Computed values

According to PBEsol, the (100) surface plane of Ge1 V5 (Cmmm, No. 65) (8.2 Å thin film) has a mean density of states in a window of roughly ±0.2 eV centred on EF of 1.006 states/eV per atom.

At the PBEsol+D3(BJ) level, substitutional In on the Mg site (site 1 of 2) in Cd2 Mg1 O4 Zn1 (Cm, No. 8) (1 out of 4) (remark: doubtful: it includes the strain energy of another functional's geometry) shows an energy of substitution of 2.45 eV.

At the PBEsol level, Gd4MnFe3Si4 (I-42m) shows a magnetic moment of 2.54 μB/atom.

According to HISS, a thin film exposing the (001) face of Bi1 La1 O4 (thickness t ≈ 10 Å (ordered-cell indices)) has a theoretical band gap of 2.49 eV.

According to PET-MAD-S 1.6 (machine-learned potential), PdAgZn2 (P4/mmm) has a Voigt–Reuss–Hill shear modulus of 22.54 GPa, an aggregate Young's modulus Y (VRH) of 62.85 GPa, a C11 of 130.5 GPa, a C12 of 79.89 GPa, a C13 of 98.82 GPa and a C33 of 96.94 GPa.

At the HSE06+D3(BJ) level, a neutral Hf interstitial in Hf1 Pt2 S10 Ta2 (P-1, No. 2) (30-site supercell) shows a mean density of states in a window of roughly ±0.4 eV centred on EF of 0.167 states/eV per atom.

At the r2SCAN level, a neutral Al-on-As antisite (site 1 of 6) in In2Al5As6Sb (Cm) (42-atom cell, from the pure elements) shows a formation energy E_f of 3.70 eV.

At the HSE06 level, substitutional Sn on the Y site in In1 Se2 Y1 (R-3m, No. 166) (1 out of 7) (remark: doubtful: it includes the strain energy of another functional's geometry) shows an energy of substitution of 4.84 eV.

At the PET-OMat-S (machine-learned potential) level, the (010) surface plane of As1 In4 Sb3 (C2/m, No. 12) (4.2 Å thin film) shows a surface formation energy of 0.26 J/m^2.

According to HISS, the (100) surface of Zr4TaC4 (I4/m) (10.9 Å film) has a theoretical band gap of 0.00 eV.

According to r2SCAN, the (100) surface of La3AuAg3 (Imm2) (9.3 Å film) has a mean density of states in a window of roughly ±0.2 eV centred on EF of 0.786 states/eV per atom.

At the HSE06 level, substitutional B on the C site (next to 3 Mo and 3 Ti) in C2 Mo3 N2 Ti1 (P3m1, No. 156) (1 out of 8) shows a mean density of states in a window of roughly ±0.4 eV centred on EF of 0.232 states/eV per atom, an electron spin polarization in an energy window around EF of -1.94 %, a total magnetic moment per cell of 4.35 Bohr magnetons and a largest local spin magnetic moment μ_spin of 0.578 Bohr magnetons.

At the r2SCAN level, the (100) surface plane of Sn7 Y3 (Cmmm, No. 65) (8.7 Å thin film) shows a theoretical band gap of 0.00 eV.

According to HSE06, substitutional In on the Al site (site 3 of 3) in Ag3 Al4 Ba2 Sn1 (C222, No. 21) (1 out of 12) has a mean density of states in a window of roughly ±0.4 eV centred on EF of 0.424 states/eV per atom.

According to HSEsol, substitutional In on the Sn site (site 2 of 2) in Ge2 Se10 Sn3 (P-3m1, No. 164) (1 out of 9) has a mean density of states in a window of roughly ±0.4 eV centred on EF of 0.277 states/eV per atom.

According to PBEsol, the (10-10) surface plane of As1 Sc2 Te1 (R-3m, No. 166) (11.3 Å thin film) has a surface formation energy of 1.42 J/m^2.

According to PBEsol+DMFT, the (100) surface plane of Cu2 Mn1 Pt1 (I4/mmm, No. 139) (7.4 Å thin film) has a largest lasting magnetic moment of any d shell in the paramagnetic regime of 4.049 Bohr magnetons and a max. instantaneous d moment of 4.115 Bohr magnetons.

At the r²SCAN+D4+SOC level, the (100) surface of LiAg3Cl4 (I-42m) (5.8 Å film) (remark: doubtful: it includes the strain energy of another functional's geometry) shows a surface formation energy of 0.41 J/m^2.

According to AM05, As substituting for Si in Sc3PdAl3Si2 (P31m) (1 in 6) (remark: doubtful: it includes the strain energy of another functional's geometry) has an energy of substitution of -0.19 eV.

At the r²SCAN+SOC level, the (10-11) surface plane of Ag1 Pd4 (R-3m, No. 166) (4.8 Å thin film) shows a work function φ of 4.99 eV.

At the vdW-DF-cx level, substitutional Ga on the vanadium site in Lu1 O4 V1 (C2/c, No. 15) (1 out of 4) shows a total magnetic moment per cell of 1.999 Bohr magnetons and a largest local spin magnetic moment μ_spin of 0.501 Bohr magnetons.

At the HSE06 level, Ge6 Si5 Sn1 (P2, No. 3) shows a theoretical largest gap near EF of 0.998 eV and a theoretical E_LUMO − E_HOMO of 0.998 eV.

According to r²SCAN+D3(BJ)-ATM, the (110) surface of Fr5Br2I3 (C2/m) (10.1 Å film) has a surface formation energy of 0.24 J/m^2.

At the TASK level, a (110) film of Ti3Te4 (about 7 Å thick, with S for the outermost Te) shows a mean density of states in a window of roughly ±0.2 eV centred on EF of 0.287 states/eV per atom, an electron spin polarization in an energy window around EF of 100 % and a largest local spin magnetic moment μ_spin of 1.310 Bohr magnetons.

At the BEEF-vdW level, the (010) surface plane of F6 In2 Zr1 (C2/m, No. 12) (3.9 Å thin film) shows a theoretical smallest direct gap of 4.099 eV.

According to PBEsol+DMFT, Ga2 Mg1 Ni2 Y1 (P-3m1, No. 164) has a largest lasting magnetic moment of any d shell in the paramagnetic regime of 0.039 Bohr magnetons, a max. instantaneous d moment of 0.969 Bohr magnetons and a quasiparticle mass renormalisation of 1.151.

According to PBEsol, Br5 Fr4 Tl1 (I4, No. 79) has a C33 of 25.86 GPa, a C44 of 2.51 GPa, a polycrystalline Poisson's ratio ν (Hill average) of 0.314, a longitudinal sound speed in the polycrystalline material of 1.897 km/s, a polycrystalline transverse sound velocity of 0.987 km/s and a ΘD (elastic) of 91.45 K.

According to mBEEF, a neutral Ag vacancy (next to 11 Ag and 1 Cr) in CrAg8 (I4/mmm) (27-atom cell, Cr-rich) (remark: doubtful: it includes the strain energy of another functional's geometry) has a formation energy E_f of 0.70 eV.

At the PBEsol level, substitutional Zn on the Ni site in Co1 Ni2 Ru1 Si8 (Fmmm, No. 69) (1 out of 4) shows a mean density of states in a window of roughly ±0.4 eV centred on EF of 0.250 states/eV per atom.

According to r²SCAN+rVV10, substitutional Sc on the Nb site in Mo2 Nb1 W5 (I4/mmm, No. 139) (1 out of 4) has an energy of substitution of 0.91 eV.

At the PBEsol level, Rh3Cu (R-3m) shows a bulk modulus K of 257 GPa.

According to r2SCAN, C3 Si1 Ti1 W1 (P3m1, No. 156) has a mean density of states in a window of roughly ±0.2 eV centred on EF of 0.352 states/eV per atom.